Calculated properties

Bi₂Au₂O₂SSe (P4mm, No. 99), lattice fixed to that of Ag₂Bi₂O₂SSe
functional: LDA
theoretical electronic band gap: 0.0 eV

CuNb₄Te₈ (F4̄3m, No. 216)
functional: LDA
theoretical electronic band gap: 0.0 eV

RbAlSe2O8 (P-3m1), at 12 GPa
functional: B1WC
theoretical electronic band gap: 5.2 eV

Fe₃TiY₂Ge₄ (C222, No. 21)
functional: PBEsol+DMFT
theoretical electronic band gap: 0.0 eV

C₆H₈As₂ (P2₁/c, No. 14), pressure: 8 GPa
functional: HLE17
theoretical electronic band gap: 1.0 eV

RbKMgSnTe4 (P422)
functional: HSE06
theoretical electronic band gap: 1.5 eV

WPt2Al4 (R-3m)
functional: HSE06
theoretical electronic band gap: 0.0 eV

C13H10N4O5 (C2), +1.5% biaxial strain in the (010) plane
functional: rev-vdW-DF2
theoretical electronic band gap: 1.9 eV

Pb₇STe₆ (R3̄m, No. 166)
functional: LDA
theoretical electronic band gap: 0.7 eV

BiPd (Pmma, No. 51)
functional: rev-vdW-DF2
theoretical electronic band gap: 0.0 eV
experimental value: BiPd (orthorhombic, Cmc21): band gap 0 eV (a metal, no gap)

HgAg₂GeS₄ (I4̄2m, No. 121)
functional: r²SCANh
theoretical electronic band gap: 1.2 eV

chalcopyrite silver aluminum sulfide, +1.5% [110]/[001] shear strain
functional: evGW0@r²SCAN
theoretical electronic band gap: 3.4 eV
experimental value: unstrained AgAlS2 (chalcopyrite, I-42d): band gap 3.13 eV

Ta₄Li₃RbO₁₂ (Im3̄, No. 204)
functional: DD-r²SCANH
theoretical electronic band gap: 4.8 eV

Sc₂Si₄O₁₁ (P1̄, No. 2), pressure: 3 GPa
functional: HSE06+D3(BJ)
theoretical electronic band gap: 6.0 eV

CH₈N₄O₄S (P1̄, No. 2), pressure: 0.5 GPa
functional: DD-r²SCANH
theoretical electronic band gap: 9.5 eV

Ba2PtCuSb2 (P-6m2)
functional: HSE06
theoretical electronic band gap: 0.0 eV

La2PdAs2 (P63/mmc), at 0.5 GPa
functional: PBEsol
theoretical electronic band gap: 0.0 eV

Cu2CdHfSe4 (I-42m), -0.5% uniaxial strain along [001]
functional: GLLB-SC
theoretical electronic band gap: 2.2 eV

Ni₂Mo₃Nb₄ (P3̄m1, No. 164), -1.5% axial strain in the [11̄00] direction
functional: HISS
theoretical electronic band gap: 0.0 eV

Ni₆BBi₂ (Fm3̄m, No. 225)
functional: r2SCAN
theoretical electronic band gap: 0.0 eV

ordered Hf₀.₇₅Ti₀.₂₅Fe₂ (R3m, No. 160), biaxial ε∥ = -1.5%, (101̄0) plane
functional: PBEsol
remark: doubtful
theoretical electronic band gap: 0.0 eV

TaAg₃SSe₃ (R3m, No. 160), biaxial ε∥ = -1%, (112̄0) plane
functional: HSE06
theoretical electronic band gap: 2.5 eV

Ag₂SrGeS₂Se₂ (P1, No. 1), biaxial ε∥ = -3%, (010) plane
functional: evGW@r²SCAN
theoretical electronic band gap: 1.4 eV

Cd₂ZnBe₂SSe₄ (Cm, No. 8), Cm ordered phase, 67% dissimilar pairs
functional: PBEsol0
theoretical electronic band gap: 3.1 eV

CdPb₄S₃Se₂ (R3m, No. 160), biaxial ε∥ = -0.75%, (112̄0) plane
functional: r2SCAN
theoretical electronic band gap: 0.8 eV

scheelite-type YVO4 (I41/a), -1.2% biaxial strain in the (100) plane
functional: WC
theoretical electronic band gap: 2.8 eV
experimental value: unstrained YVO4 (I41/amd): band gap 3.5 eV (host of activated phosphor)

Al₃Ga₂NiLu₃ (P6̄2m, No. 189)
functional: HSE06
theoretical electronic band gap: 0.0 eV

Pb6CdSnTe8 (P2/m)
functional: HSE06
theoretical electronic band gap: 0.7 eV

MgCdY6Si4 (P4/mmm), on the lattice of MgCdY6Al4
functional: HSE06
theoretical electronic band gap: 0.0 eV

Al₅In₃Sb₇As (R3m, No. 160), lattice fixed to that of Ga₃Al₅Sb₇As
functional: HSE06
theoretical electronic band gap: 0.5 eV

SnZrO₄ (P4̄2₁m, No. 113)
functional: r²SCAN50
theoretical electronic band gap: 8.1 eV

KPtH3 (P63/mmc), on the lattice of KPdH3
functional: r2SCAN
theoretical electronic band gap: 0.0 eV